DFT results

Q: What does DFT-PBEsol give for Ni₂Pd(112̄0) (space group P3̄m1, trigonal) (5.2 Å film)?
A: The work function Φ is 4.72 eV.

Q: What does DFT-PBEsol give for the (110) surface of K2Zn6O7 (space group P42/mnm) (7.7 Å film)?
A: The work function Φ is 3.53 eV.

Task: estimate the DFT (LDA) result for Ti₂CN(112̄0) (space group R3̄m, rhombohedral) (6.0 Å film).
Answer: work function Φ 3.76 eV

Task: estimate the DFT-PBE result for the (110) surface of WMn2Sn (space group Fm-3m) (4.3 Å film) (remark: doubtful).
Answer: work function Φ 4.43 eV

Task: estimate the DFT-PBEsol result for L12 Zn₃Ti(111) (6.7 Å film).
Answer: work function Φ 4.01 eV

Q: What does DFT-PBEsol give for the point defect In_Ge (4-fold site) in a sheet of Ge₂PbC₃ (under +1.2% of biaxial strain in its plane, 12.5% In) (remark: doubtful)?
A: The work function Φ is 4.05 eV.

Q: What does DFT-PBE give for Sn₂AuNi(112̄0) (space group P3̄m1, trigonal) (6.3 Å film)?
A: The work function Φ is 4.26 eV.

Q: What does DFT (r2SCAN) give for TaLaSr₂As₄(100) (space group C2/m, monoclinic) (7.1 Å film)?
A: The work function Φ is 1.87 eV.